intermediate in the aqueous cleavage of the Ge-O bond of Ge(GeH3)3-OGeH3 (a cluster model of germanium's native oxide) by H3PO4, 3 further explicit waters, etchant at 1 mol/L, associative path; at this point: adduct; B3LYP-D4/C-PCM; Ge(central)–O(leaving) bond length: 2.442 Å
the second intermediate in the aqueous cleavage of the Ge-O bond of Ge(OGeH3)(OH)2-OGeH3 (a cluster model of GeO2) by acid hydrolysis with H3O⁺, 3 further explicit waters, etchant at 1 mol/L, associative path; at this point: adduct; B3LYP-D4/C-PCM; Ge(central)–O(leaving) bond length: 2.135 Å
first transition state in the aqueous cleavage of the Ge-O bond of Ge(GeH3)(OH)2-OGeH3 (a cluster model of germanium's native oxide) by HF2⁻, 3 further explicit waters, etchant at 1 mol/L, associative path; at this point: Ge-F forms; B3LYP-D4/C-PCM; Ge(central)–O(leaving) bond length: 1.839 Å; magnitude of the imaginary vibrational frequency: 57 1/cm; bond-forming Ge–F distance: 2.556 Å; forming bond–leaving group bond angle: 170 °